According to DFT (r2SCAN), V<sub>5</sub>Ru<sub>2</sub>Ir intermetallic (I4/mmm, tetragonal) has a resistivity × MFP, worst axis of 11.8 ×10⁻¹⁶ Ω m² and a transport spin polarisation of 19 %.